| compound | symmetry | functional | photon energy hν at the 1 per micron onset of direct absorption [eV] | calculated absorption onset relative to the band gap [eV] | photon energy hν at the 10 per micron onset of direct absorption [eV] | absorption coefficient at 589 nm from direct transitions [per μm] | photovoltaic efficiency limit of a 0.5 μm film from direct optical transitions [%] |
|---|---|---|---|---|---|---|---|
| Rb2KMg2Cl7 | I4/mmm | r²SCAN+rVV10 shifted to the HSE06 gap | 6.55 | 0.38 | 7.27 | 0.00 | 0.0 |